Computed values

Within r²SCAN+rVV10, an isolated Mo adatom on Ta(110) whose top layer contains Ru at a fraction of 1/4 (remark: a lower site may have been missed; the added element's arrangement is assumed) is found to have a shortest interatomic distance to Ta at the top of the lowest hopping barrier of 2.40 Å, a h_TS of the easiest hop (zero at the clean surface's outermost atom) of 1.87 Å, a QTAIM (Bader) charge at the saddle point of the lowest-barrier hop of -0.30 e and an absolute value of the Hirshfeld-projected spin moment on the adatom, easiest-hop TS of 1.39 μB.